Calculated properties

compound & symmetry & theory & Re(ε) at 633 nm & Im(ε) at 633 nm \\
\hline
Al3 C4 Sc5 & P4/mbm & r2SCAN meta-GGA & 9.6 & 14 \\
Ba1 P2 V2 & I4/mmm & r2SCAN meta-GGA & 2.9 & 11 \\
N1 Te1 U1 & P4/nmm & r2SCAN meta-GGA & 8.1 & 16 \\
Mg2RhBi & P4/mmm & r2SCAN meta-GGA & -12 & 11 \\
Ca1 Pd2 Pt1 & R$\bar{3}$m & r2SCAN meta-GGA & -8.9 & 19 \\
Ag9Au2Zn & P4/mmm & r2SCAN meta-GGA & -18 & 2.4 \\
As1 Ca1 Pt1 & I4$_1$md & r2SCAN meta-GGA & -3.2 & 11 \\
AuAsSe & Cm & r2SCAN+rVV10 & 4.6 & 17 \\
Bi2Te3-type In2Te3 & R-3m & r2SCAN+rVV10 & 9.3 & 12 \\
Al2 Mg3 Sc2 & Cmmm & r2SCAN meta-GGA & -12 & 22 \\
In3 La2 Pd1 & Pmm2 & r2SCAN meta-GGA & -0.08 & 17 \\
Al4 Ba2 In3 Zn1 & P$\bar{4}$m2 & r2SCAN meta-GGA & 2.6 & 30 \\
Nb3 Ru1 Zr2 & P6$_3$/mmc & r2SCAN meta-GGA & -9.2 & 31 \\
LaIn2Ga & P4/mmm & r2SCAN meta-GGA & -20 & 25 \\
Ir2 Ni1 Ta1 & P4/mmm & r2SCAN meta-GGA & 22 & 37 \\
Ni1 Ti1 Zn1 & Cmcm & r2SCAN meta-GGA & -0.56 & 26 \\